compound	symmetry	method	vibrational free energy (50 K) [meV/atom]	vibrational free energy (100 K) [meV/atom]	vibrational free energy (200 K) [meV/atom]	vibrational free energy (298 K) [meV/atom]	vibrational free energy (600 K) [meV/atom]	vibrational free energy (1000 K) [meV/atom]
Cr2MoSiO6	P1	r²SCAN+U	78	78	72	61	-9	-155
Ca$_2$PdO$_4$	Pbam, no. 55	r²SCAN	65	64	56	42	-40	-204